- beta-GaLiO2: HSE06 HSE06 BTE lattice thermal conductivity κL in the best-conducting direction at 300 K 20.90 W/(m K)
- tetragonal Ga5AgSe8 [P-42m]: HSE06 HSE06 BTE lattice thermal conductivity κL in the best-conducting direction at 300 K 4.10 W/(m K)
- MgHg2Se3 [Imm2]: HSE06 HSE06 BTE lattice thermal conductivity κL in the best-conducting direction at 300 K 1.58 W/(m K)
- ZrGeTe4 [Cmc21], temperature: 300: HSE06+D3 HSE06 BTE lattice thermal conductivity κL in the best-conducting direction at 300 K 7.03 W/(m K), orientation-averaged phonon thermal conductivity at 300 K excluding phonon-isotope scattering (BTE with the HSE06 hybrid functional) 4.07 W/(m K), relative contribution of four-phonon processes to the scattering of heat-carrying modes at 300 K, from the Boltzmann transport equation with HSE06 4.0 %, HSE06 BTE mean free path Λ50 at 50% thermal conductivity accumulation at 300 K 48.3 nm, κph(300 K) along a from HSE06 Boltzmann transport calculations 7.03 W/(m K), b-axis lattice thermal conductivity at 300 K (HSE06, phonon BTE) 1.76 W/(m K)
- cubic Nb3Sb2Te5 [I-43m], temperature: 300: HSE06 HSE06 BTE lattice thermal conductivity κL in the best-conducting direction at 300 K 11.71 W/(m K), orientation-averaged phonon thermal conductivity at 300 K excluding phonon-isotope scattering (BTE with the HSE06 hybrid functional) 12.85 W/(m K), relative contribution of four-phonon processes to the scattering of heat-carrying modes at 300 K, from the Boltzmann transport equation with HSE06 1.0 %, HSE06 BTE mean free path Λ50 at 50% thermal conductivity accumulation at 300 K 141.5 nm, κph(300 K) along a from HSE06 Boltzmann transport calculations 11.71 W/(m K), b-axis lattice thermal conductivity at 300 K (HSE06, phonon BTE) 11.71 W/(m K)
- MgSnN2 [Pna21]: HSE06 HSE06 BTE lattice thermal conductivity κL in the best-conducting direction at 300 K 47.57 W/(m K), increase in lattice thermal conductivity on isotopic purification at 300 K (HSE06) 10.0 %
- CdTe, temperature: 300: HSE06 HSE06 BTE lattice thermal conductivity κL in the best-conducting direction at 300 K 6.81 W/(m K), orientation-averaged phonon thermal conductivity at 300 K excluding phonon-isotope scattering (BTE with the HSE06 hybrid functional) 6.93 W/(m K), relative contribution of four-phonon processes to the scattering of heat-carrying modes at 300 K, from the Boltzmann transport equation with HSE06 23.8 %, HSE06 BTE mean free path Λ50 at 50% thermal conductivity accumulation at 300 K 180.3 nm, κph(300 K) along a from HSE06 Boltzmann transport calculations 6.81 W/(m K), b-axis lattice thermal conductivity at 300 K (HSE06, phonon BTE) 6.81 W/(m K) [expt.: thermal conductivity 0.06 W/(cm K), or 6 W/(m K) (298 K, approximate value)]
- rhombohedral YScB2O6 [R-3]: HSE06 HSE06 BTE lattice thermal conductivity κL in the best-conducting direction at 300 K 10.14 W/(m K)
- Sm3Au3Bi4 [I-43d]: HSE06 HSE06 BTE lattice thermal conductivity κL in the best-conducting direction at 300 K 1.29 W/(m K)
- CuIn2PSe2 [I-4m2]: HSE06 HSE06 BTE lattice thermal conductivity κL in the best-conducting direction at 300 K 8.82 W/(m K)
- rhombohedral ordered CdTe0.25S0.75 [R3m]: HSE06 HSE06 BTE lattice thermal conductivity κL in the best-conducting direction at 300 K 5.70 W/(m K)
- double perovskite WMnBa2O6, temperature: 300: HSE06 (remark: without scattering by spins) HSE06 BTE lattice thermal conductivity κL in the best-conducting direction at 300 K 3.79 W/(m K), orientation-averaged phonon thermal conductivity at 300 K excluding phonon-isotope scattering (BTE with the HSE06 hybrid functional) 3.80 W/(m K), κph(300 K) along a from HSE06 Boltzmann transport calculations 3.79 W/(m K), b-axis lattice thermal conductivity at 300 K (HSE06, phonon BTE) 3.79 W/(m K), component of the lattice thermal conductivity tensor along c at 300 K (DFT-HSE06, BTE) 3.79 W/(m K)
- tetragonal BeZn3Se4 [I-42m]: HSE06 HSE06 BTE lattice thermal conductivity κL in the best-conducting direction at 300 K 15.21 W/(m K)
- wurtzite LaN [P63mc]: HSE06 HSE06 BTE lattice thermal conductivity κL in the best-conducting direction at 300 K 46.04 W/(m K)
- rhombohedral PtNiF6 [R-3], temperature: 300: HSE06 (remark: without scattering by spins) HSE06 BTE lattice thermal conductivity κL in the best-conducting direction at 300 K 12.13 W/(m K), orientation-averaged phonon thermal conductivity at 300 K excluding phonon-isotope scattering (BTE with the HSE06 hybrid functional) 9.60 W/(m K), κph(300 K) along a from HSE06 Boltzmann transport calculations 8.29 W/(m K), b-axis lattice thermal conductivity at 300 K (HSE06, phonon BTE) 8.29 W/(m K), component of the lattice thermal conductivity tensor along c at 300 K (DFT-HSE06, BTE) 12.13 W/(m K)
- monoclinic SnCdAg2Se2S2 [C2]: HSE06 HSE06 BTE lattice thermal conductivity κL in the best-conducting direction at 300 K 1.19 W/(m K)